Calculated properties

| Formula | Case | Theory | Remark | Result |
|---|---|---|---|---|
| bare TiN(100) | Sn atom (bonded to 4 Cl) of intact adsorbed SnCl4, coverage 0.86 per nm² | PBEsol ΔSCF on r2SCAN+rVV10 geometries | its lab check passed, but had no case like this; its calibration, in a metal, may not carry over | core-level Sn 3d5/2 binding energy (from the Fermi level, calibrated to one measured line) 486.73 eV |
| hydroxyl-covered monoclinic HfO2(001) with a bridging OH density of 7.6 × 10¹⁴ cm⁻² | Sn atom (in C8H25N4Sn; bonded to 4 N, and to 2 O of the surface) of reacted Sn(NMe2)4 (turned into C8H25N4Sn (with H from the slab, on Hf and O)), coverage 0.95 per nm² | r2SCAN ΔSCF on r2SCAN+rVV10 geometries | its lab check passed, but had no case like this; its calibration, in a metal, may not carry over; other products may be lower | core-level Sn 3d5/2 binding energy (from the vacuum level of the adsorbate-free surface, calibrated to one measured line) 491.63 eV |
| bare (0001) face of beta-Si3N4 | Sn atom (bonded to 4 N, and to N of the surface) of intact adsorbed Sn(NMe2)4, coverage 0.67 per nm² | r2SCAN ΔSCF on r2SCAN+rVV10 geometries | its lab check passed, but had no case like this; the surface is metastable, as it has a lower form; its calibration, in a metal, may not carry over; less sure, as electrons probably drifted into a level that the hole pulls down | core-level Sn 3d5/2 binding energy (from the vacuum level of the adsorbate-free surface, calibrated to one measured line) 492.70 eV |